* zirconium ruthenium rhodium boride (ZrRuRh₂B) [P4/mmm, tetragonal]: DFT-PBEsol (remark: without LO-TO splitting) highest zone-center phonon 620 cm-1
* Rb₂NaAgTiTe₄ [C222, orthorhombic]: hybrid DFT (HSE06) computed band gap 1.72 eV
* potassium tantalum oxide (K₇TaO₆) [R3, rhombohedral]: OFR2 formation energy -1.67 eV/atom
* SrCu2SiS4 [I-42m]: DFT-PBEsol elastic constant C33 56.02 GPa, elastic constant C44 25.98 GPa, Poisson's ratio (Hill average) 0.351, longitudinal speed of sound in a polycrystal 4.857 km/s, transverse speed of sound in a polycrystal 2.325 km/s, elastic Debye temperature 290.8 K
* ScZrRuCu [P4mm]: DFT (r2SCAN) computed band gap 0.00 eV
* scandium niobium tin germanide (Sc₂Nb₂SnGe) [Imma, orthorhombic]: DFT (r2SCAN) computed band gap 0.00 eV
* Pt5Au [P2/m]: hybrid DFT (HSE06) density of states within about 0.4 eV of the Fermi level 0.808 states/eV per atom
* mercury beryllium zinc telluride (HgBeZnTe₃) [P3m1, trigonal]: hybrid DFT (HSE06) electron effective mass 0.11 m_e